compound; symmetry; method; remark; top zone-centre optical mode [cm⁻¹]
Cs3RbK2P2; P3m1; PET-MAD-S 1.6 (machine-learned potential); without LO-TO splitting; 155
Sc2AlN3; Cm; MACE-MPA-0 (machine-learned potential); without LO-TO splitting; 644
Co2PtPd; P4/nmm; DFT-PBEsol; without LO-TO splitting; 279
ZrNbRu2Co2; Imm2; DFT-PBEsol; without LO-TO splitting; 320